Calculated properties

| formula | space group | case | functional | remark | result |
|---|---|---|---|---|---|
| Nb4W3 | - | (0001) film, about 13 Å thick ({111} on the underlying cubic axes), with Mo for the outermost W | DFT-HSE06 | doubtful | density of states within about 0.2 eV of the Fermi energy 0.628 states/eV per atom |
| La2InGa | Fm-3m | (110) face, 13.5 Å thick film | r2SCAN+D3(BJ)-ATM | - | density of states within about 0.2 eV of the Fermi energy 0.683 states/eV per atom |
| Ti2V2C3N | R-3m | (11-20) face, 4.4 Å thick film | DFT-PBEsol | - | density of states within about 0.2 eV of the Fermi energy 0.552 states/eV per atom |
| BaTiRhP2 | I-4m2 | (100) face, 5.9 Å thick film | BEEF-vdW | - | density of states within about 0.2 eV of the Fermi energy 0.773 states/eV per atom |
| V2Pt3Pd | Cmmm | - | DFT-PBEsol | - | density of states within about 0.2 eV of the Fermi energy 1.168 states/eV per atom; modulus of rigidity (Hill average) 128.0 GPa; isotropic Young's modulus in the Voigt–Reuss–Hill (VRH) scheme 330.0 GPa; Hill-averaged Poisson ratio 0.289; polycrystalline longitudinal sound velocity 5.265 km/s; shear sound speed (polycrystalline) 2.868 km/s |
| L12 ZrPt3 | - | (111) face, 9.2 Å thick film | vdW-DF-cx | doubtful | density of states within about 0.2 eV of the Fermi energy 0.513 states/eV per atom |
| BaAuIn2Ge | I4mm | (100) surface, 4.7 Å film | optB88-vdW | - | density of states within about 0.2 eV of the Fermi energy 0.557 states/eV per atom |
| In2Te | P-3m1 | (0001) surface, 11.0 Å film | DFT-PBEsol | - | density of states within about 0.2 eV of the Fermi energy 0.422 states/eV per atom |